DFT results

Formula, Space group, System, Functional, Remark, Result
copper gallium oxide, R3m, "under uniaxial strain of +1% in the [11̄00] direction, other dimensions fixed", PBEsol, -, density of states within about 0.2 eV of the Fermi energy 0.358 states/eV per atom; mean Fermi velocity ⟨vF⟩ 1.814 10⁵ m/s; strain energy 0.509 meV/atom; longitudinal stress in uniaxial tension (+) or compression (−) 1.826 GPa
ruthenium(IV) oxide, P4₂/mnm, 6 GPa, LDA, -, density of states within about 0.2 eV of the Fermi energy 0.528 states/eV per atom
GaCd₃N, Pm3̄m, -, PBEsol, -, density of states within about 0.2 eV of the Fermi energy 0.577 states/eV per atom; Hill shear modulus 14.30 GPa; Young's modulus (Voigt–Reuss–Hill average) 40.32 GPa; single-crystal elastic constant C11 94.03 GPa; single-crystal elastic constant C12 64.49 GPa; single-crystal elastic constant C44 14.00 GPa
Nb3Al5, Pmmm, -1.5% biaxial strain in the (001) plane, PBEsol, -, density of states within about 0.2 eV of the Fermi energy 0.494 states/eV per atom; mean in-plane stress σ∥ (positive = tensile) -3.854 GPa
MoTaTi₂Si₄, Pmm2, -, PBE, -, density of states within about 0.2 eV of the Fermi energy 0.456 states/eV per atom
Hf2P, P-62m, -3% biaxial strain in the (0001) plane, PBE, doubtful, density of states within about 0.2 eV of the Fermi energy 0.482 states/eV per atom
Al₄AsPSe₃, P6̄m2, -, PBE, -, density of states within about 0.2 eV of the Fermi energy 0.171 states/eV per atom
Si₄Ge₃C, P4̄3m, "under uniaxial strain of +3% in the [111] direction, other dimensions fixed", SCAN, -, density of states within about 0.2 eV of the Fermi energy 0.047 states/eV per atom
VGe3, Pm-3n, "+2.4% uniaxial strain along [111], other dimensions held", SCAN, -, density of states within about 0.2 eV of the Fermi energy 0.529 states/eV per atom; spin polarization P close to the Fermi level -1.43 %; largest single-site spin moment (m_max) 1.901 Bohr magnetons
CrHfCN, R3m, -, PBE, not the ground state, density of states within about 0.2 eV of the Fermi energy 0.503 states/eV per atom; mean Fermi velocity ⟨vF⟩ 3.203 10⁵ m/s; spin polarization P close to the Fermi level 52.52 %; largest single-site spin moment (m_max) 2.134 Bohr magnetons
NbW₂CN₂, Pm, -, r2SCAN, -, density of states within about 0.2 eV of the Fermi energy 0.319 states/eV per atom
ZrSeTe, -, "sheet, +1.6% uniaxial strain in its plane, at right angles to a shortest lattice vector, other dimensions held", PBEsol, -, density of states within about 0.2 eV of the Fermi energy 0.249 states/eV per atom; strain energy 0.892 meV/atom; uniaxial stress as force per unit width (positive for tension) 0.679 N/m
Nb2CSi, R-3m, -, revTPSS, -, density of states within about 0.2 eV of the Fermi energy 0.646 states/eV per atom; mean Fermi velocity ⟨vF⟩ 4.458 10⁵ m/s
NbTiO₄, P4̄m2, -, PBEsol, -, density of states within about 0.2 eV of the Fermi energy 0.702 states/eV per atom; spin polarization P close to the Fermi level 84.46 %; largest single-site spin moment (m_max) 0.354 Bohr magnetons
NaCl-type neodymium monosulfide, -, -1% biaxial strain parallel to (001), PBE, -, density of states within about 0.2 eV of the Fermi energy 1.796 states/eV per atom; mean Fermi velocity ⟨vF⟩ 1.320 10⁵ m/s; spin polarization P close to the Fermi level 84.32 %; largest single-site spin moment (m_max) 3.182 Bohr magnetons; strain energy 3.085 meV/atom; mean in-plane stress σ∥ (positive = tensile) -1.918 GPa
MnCoB2, Pmn21, -, PBEsol, -, density of states within about 0.2 eV of the Fermi energy 0.517 states/eV per atom; spin polarization P close to the Fermi level -46.04 %; largest single-site spin moment (m_max) 1.656 Bohr magnetons